Computed values

- reaction RhCp(CO)2* + O* → RhCp(CO)* + CO2* on Rh(111): RPBE//rev-vdW-DF2 (remark: a lower path, on which other bonds change too, may exist) activation barrier from the separately adsorbed reactants 1.45 eV
- tetragonal perovskite PbTiO$_{3}$, N-on-O substitution (NO), on the 2c site with 2 Ti neighbours at a mean 1.97 Å: hybrid DFT (HSE06) (remark: not checked against measurements) highest stable charge 3 e, lowest stable charge -1 e
- amorphous In-Zn oxide (In:Zn = 1:1), Zn atom (bonded to 5 O at 1.99 to 2.38 Å), defect-free, quenched sample 3: DFT (r2SCAN) (remark: such values missed their lab check; a learned potential made the glass) quadrupole coupling C_Q of ⁶⁷Zn -13.3 MHz, field-gradient asymmetry η 0.47
- an isolated pair of neutral P and Br atoms, lowest electronic state found, positive if the Br end is positive: scalar-relativistic r2SCAN dipole moment (0.5 Å apart) -0.45 D, dipole moment (0.6 Å apart) 0.92 D, dipole moment (0.7 Å apart) 2.47 D, dipole moment (0.8 Å apart) 2.75 D, dipole moment (0.9 Å apart) 2.72 D, dipole moment (1 Å apart) 2.55 D
- β-Si$_{3}$N$_{4}$(0001) surface with 6.0 NH$_{2}$ and 6.0 NH groups per nm², surface N atom (bonded to H and Si, and to Si of the adsorbate; accepting an H bond from N, donating an H bond to N; level with the adsorbate-free surface's top heavy atom) beside the adsorbed product of the step N-H* + SiMe3Cl → N-SiMe3* + HCl, coverage 0.67 per nm²: r2SCAN ΔSCF on r2SCAN+rVV10 geometries (remark: its lab check passed, but had no case like this; the product may have lower forms) core-level N 1s binding energy (from the vacuum level of the adsorbate-free surface, calibrated to one measured line) 401.05 eV, core-level N 1s binding-energy shift (relative to the substrate's own line) 0.63 eV, initial-state part of the N 1s shift (relative to the substrate's own line) 0.22 eV, final-state (screening) part of the N 1s shift (relative to the substrate's own line) 0.41 eV
- In3AlAs4 (space group P-43m), interstitial Ti, an ordered alloy: hybrid DFT (HSE06) (remark: a lower state may be missing; spin-orbit coupling matters here, and is left out; less sure for a partly filled d or f shell; this method missed its lab check) transition level above valence band (+3/+2) 0.44 eV, transition level below conduction band (+3/+2) 0.60 eV, transition level above valence band (+2/+1) 0.81 eV, transition level below conduction band (+2/+1) 0.23 eV
- F⁻-mediated splitting of Si(CH$_{3}$)(NH$_{2}$)$_{2}$-NHSiH$_{3}$ (SiCN model cluster) at its Si–N bond under aqueous conditions, 3 further explicit waters, etchant at 1 mol/L, associative path: ωB97M-V/C-PCM//B3LYP-D4 (remark: this method missed its lab check) Gibbs energy of the reactant complex relative to the separated reactants (25 °C) 33.9 kJ/mol, Gibbs energy of the first transition state relative to the separated reactants (Si-F forms, 25 °C) 74.5 kJ/mol, Gibbs energy of the first intermediate relative to the separated reactants (adduct, 25 °C) 56.2 kJ/mol, Gibbs energy of the second transition state relative to the separated reactants (H transfer, 25 °C) 96.0 kJ/mol, Gibbs energy of the second intermediate relative to the separated reactants (adduct, 25 °C) 82.3 kJ/mol, Gibbs energy of the product complex relative to the separated reactants (25 °C) 63.5 kJ/mol
- gas-phase ion-pair formation e⁻ + ZrCl2(OMe) → ZrCl2⁻ + OCH3⁺ (rearranged) + e⁻: ωB97M-V//ωB97X-D3(BJ) (remark: not checked against measurements) thermochemical threshold energy at 0 K 10.85 eV
- gas-phase protolysis Mo(CH2CHCH2)Cp(CO)2 + HCl → MoCpCl(CO)2 + CH3CHCH2: ωB97M-V//ωB97X-D3(BJ) (remark: this method missed its lab check on transition metals' reaction enthalpies) reaction enthalpy at 298 K 14.5 kJ/mol, Gibbs energy of reaction at 100 °C and 1 bar -7.1 kJ/mol, Gibbs energy of reaction at 200 °C and 1 bar -12.5 kJ/mol, Gibbs energy of reaction at 300 °C and 1 bar -17.8 kJ/mol, Gibbs energy of reaction at 400 °C and 1 bar -22.8 kJ/mol
- amorphous In$_{2}$O$_{3}$, O atom (bonded to 4 In at 2.13 to 2.49 Å), defect-free, quenched sample 1: HSE06 on r2SCAN geometries (remark: such values missed their lab check; a learned potential made the glass) quadrupole coupling C_Q of ¹⁷O 3.64 MHz
- β-Ga$_{2}$O$_{3}$ (space group C2/m, monoclinic), N-C pair (NO–CO), charge -1, on the O site with 3 Ga at 1.84 to 1.94 Å, atom: N with 1 C at 1.56 Å and 3 Ga at 1.92 to 2.00 Å, part of the defect: HSE06 ΔSCF on r2SCAN geometries (remark: such values missed their lab check) core-level N 1s binding-energy shift (relative to N on O's site at charge -1) 1.80 eV
- a-Al$_{2}$O$_{3}$ with an OH site density of 7.2 sites/nm², reaction C3H9OSi* + H2O → C3H10OSi + OH* at a full inhibitor layer of (dimethylamino)trimethylsilane (bound by SiMe3(NMe2) + H* → SiC3H9* + C2H7N; 2.7 per nm²), 1.11 nm² cell, gas at 10 Pa: transition-state theory on r2SCAN+rVV10 (remark: this method missed its lab check on layers' densities and losses; one patch of a glass that a learned potential made; other bonds change too; the slab has a lower form) Arrhenius activation energy of desorption of the gaseous product (250 °C) 0.75 eV, log10 of the prefactor of desorption of the gaseous product in s⁻¹ (250 °C) 18.2, log10 of the rate constant of desorption of the gaseous product in s⁻¹ (250 °C) 11.0